First-principles data

HSE03 gives a 2D sheet of ZrSnS2Se2 (+2% uniaxial strain along the shortest lattice vector) (remark: doubtful) an electron affinity of 6.19 eV.